Computed values

| Crystal | Space group | Case | Theory | Surface energy [J/m2] |
|---|---|---|---|---|
| ordered Hf0.75Zr0.25N | P6_3/mmc, #194 | (10-13) slab | r²SCAN | 2.12 |
| Cr3Tc2C4 | P63/mmc | (0001) surface, no spin | r²SCAN | 3.17 |
| Y3SiSe2 | Immm, #71 | (150) slab | r²SCAN | 0.76 |
| Nb3TiHf2O9N3 | P2_1, #4 | (11-3) slab | r²SCAN | 1.32 |
| Pd4CaAs2 | P4_2/mnm, #136 | (221) slab | r²SCAN | 1.05 |
| ZrTi5N6 | C2/m | (10-1) surface | r²SCAN | 1.48 |
| Pt5AgP | P4/mmm | (111) surface | r²SCAN+rVV10 | 1.78 |
| Zn2Sn2Sb3As | C2 | (100) surface | r²SCAN+rVV10 | 0.69 |